Calculated properties

1. TiZrN (Pmn2₁, No. 31), neutral missing titanium atom (VTi), 24-atom simulation cell, with respect to the elemental phases: r2SCAN defect formation energy 3.8 eV
2. orthorhombic yttrium nickelate, neutral missing oxygen atom (VO) (4-fold site), 40-atom simulation cell, with respect to the elemental phases: r2SCAN (remark: doubtful: it includes the strain energy of another functional's geometry) defect formation energy 2.8 eV